First-principles data

Compound & Case & Theory & Remark & Result \\
\hline
α-cristobalite SiO$_{2}$(101) with a surface NH$_{2}$ density of 4.9 nm⁻² & reaction NH2* + BuSH → SBu* + NH3 (BuSH = butanethiol), 1.63 nm² cell, gas at 10 Pa & transition-state theory on rev-vdW-DF2//r2SCAN+rVV10 & this method missed its lab check on sticking probabilities; a higher saddle may lie on the way; the slab has a lower form; the surface is metastable, as it has a lower form & log10 of the net rate per site in s⁻¹, ignoring competing reactions (150 °C) -8.0; log10 of the net rate per site in s⁻¹, ignoring competing reactions (250 °C) -6.9; log10 of the net rate per site in s⁻¹, ignoring competing reactions (350 °C) -6.1; log10 of the net rate per site in s⁻¹, ignoring competing reactions (450 °C) -5.6 \\
clean Ru(0001) & reaction Ru(EtCp)(NC4H4) → Ru(EtCp)* + NC4H4* (Ru(EtCp)(NC4H4) = (ethylcyclopentadienyl)(pyrrolyl)ruthenium) at a full inhibitor layer of acetic acid (bound by AcOH → C2H3O2* + ½ H2; 7.6 per nm²), 1.57 nm² cell, gas at 10 Pa & transition-state theory on optB88-vdW//r2SCAN+rVV10 & not checked against measurements; a structure isn't fully relaxed; a surface atom is drawn up, over an unknown barrier; from a constrained structure, not a true saddle; its electronic state is in doubt; the final products' energy is unknown; the inhibitors move aside, over an unknown barrier; with estimated vibrations & log10 of the net rate per site in s⁻¹, ignoring competing reactions (150 °C) -85.9; log10 of the net rate per site in s⁻¹, ignoring competing reactions (250 °C) -69.7; log10 of the net rate per site in s⁻¹, ignoring competing reactions (350 °C) -58.7 \\
amorphous HfO2 with 6.7 OH per nm² & reaction O-H* + Ru(dmpd)2 → O-Ru(dmpd)* + Hdmpd (Ru(dmpd)2 = bis(2,4-dimethylpentadienyl)ruthenium), 1.19 nm² cell, gas at 10 Pa & transition-state theory on rev-vdW-DF2//r2SCAN+rVV10 & this method missed its lab check on sticking probabilities; an approximate top, which may be no true saddle; one patch of a glass that a learned potential made; the saddle may be that of another motion & log10 of the net rate per site in s⁻¹, ignoring competing reactions (150 °C) -5.2; log10 of the net rate per site in s⁻¹, ignoring competing reactions (250 °C) -4.4; log10 of the net rate per site in s⁻¹, ignoring competing reactions (350 °C) -4.0; log10 of the net rate per site in s⁻¹, ignoring competing reactions (450 °C) -3.6 \\
clean W(110) & reaction MoF6 → MoF6* (between the inhibitors) at a full inhibitor layer of pyridine (bound by pyridine → C5H4N* + ½ H2; 4.7 per nm²), less one molecule per cell,, 1.48 nm² cell, gas at 10 Pa & transition-state theory on r2SCAN+rVV10 & not checked against measurements; from a constrained structure, not a true saddle; other bonds change too; the adsorbed precursor is ionized, so this holds only at about one per cell; the inhibitors move aside, over an unknown barrier; the top may be a constrained point on the way into the layer; with estimated vibrations & log10 of the net rate per site in s⁻¹, ignoring competing reactions (250 °C) 4.2; log10 of the net rate per site in s⁻¹, ignoring competing reactions (400 °C) 4.1; log10 of the net rate per site in s⁻¹, ignoring competing reactions (550 °C) 4.0 \\
amorphous Si3N4 with 4.3 NH2 and 4.3 NH per nm² & reaction N-H* + RuCp2 → N-Ru(C5H5)* + CpH (RuCp2 = bis(cyclopentadienyl)ruthenium) at a full inhibitor layer of acetic acid (bound by AcOH + NH2* → C2H3O2* + NH3; 4.3 per nm²), 1.16 nm² cell, gas at 10 Pa & transition-state theory on ωB97M-V//r2SCAN+rVV10 & not checked against measurements; its edge-sharing tetrahedra may be unusually reactive; one patch of a glass that a learned potential made; the slab has a lower form; with estimated vibrations & log10 of the net rate per site in s⁻¹, ignoring competing reactions (150 °C) -32.9; log10 of the net rate per site in s⁻¹, ignoring competing reactions (250 °C) -26.8; log10 of the net rate per site in s⁻¹, ignoring competing reactions (350 °C) -22.5 \\
clean Cu(111) & reaction Ru(tmm)(CO)3 → Ru(CO)3* + tmm* (Ru(tmm)(CO)3 = tricarbonyl(trimethylenemethane)ruthenium) at a full inhibitor layer of 2,2,6,6-tetramethyl-3,5-heptanedione (enol) (bound by Hthd → C11H19O2* + ½ H2; 1.3 per nm²), 1.48 nm² cell, gas at 10 Pa & transition-state theory on optB88-vdW//r2SCAN+rVV10 & not checked against measurements; from a constrained structure, not a true saddle; the inhibitors move aside, over an unknown barrier; the top may be a constrained point on the way into the layer; with estimated vibrations & log10 of the net rate per site in s⁻¹, ignoring competing reactions (150 °C) -9.2; log10 of the net rate per site in s⁻¹, ignoring competing reactions (250 °C) -7.5; log10 of the net rate per site in s⁻¹, ignoring competing reactions (350 °C) -6.8 \\
amorphous Al2O3 with 7.2 OH per nm² & reaction PhPO3H2 → C6H6O3P* + H* (by O-H scission; PhPO3H2 = phenylphosphonic acid), 1.11 nm² cell, gas at 10 Pa & transition-state theory on HSE06-D3(BJ)//r2SCAN+rVV10 & r2SCAN+rVV10 missed its lab check on sticking probabilities; a lower path may exist; includes a surface proton's move; one patch of a glass that a learned potential made; other bonds change too; the product can fall back, so it assumes a further step that takes 1 s; the slab has a lower form; with estimated vibrations & log10 of the net rate per site in s⁻¹, ignoring competing reactions (150 °C) 0.8; log10 of the net rate per site in s⁻¹, ignoring competing reactions (250 °C) 0.9; log10 of the net rate per site in s⁻¹, ignoring competing reactions (350 °C) 0.9; log10 of the net rate per site in s⁻¹, ignoring competing reactions (450 °C) 0.9 \\
bare C54-TiSi2(001) & reaction [C5H4N]* + HfCl4 → Cl* + [C5H4N]HfCl3* at a full inhibitor layer of pyridine (bound by pyridine → C5H4N* + H*; 3.8 per nm²), less one molecule per cell,, 1.57 nm² cell, gas at 10 Pa & transition-state theory on optB88-vdW//r2SCAN+rVV10 & not checked against measurements; from a constrained structure, not a true saddle; the product can fall back, so it assumes a further step that takes 1 s; the slab has a lower form; the top may be a constrained point on the way into the layer; with estimated vibrations & log10 of the net rate per site in s⁻¹, ignoring competing reactions (150 °C) -13.9; log10 of the net rate per site in s⁻¹, ignoring competing reactions (250 °C) -13.9; log10 of the net rate per site in s⁻¹, ignoring competing reactions (350 °C) -13.9 \\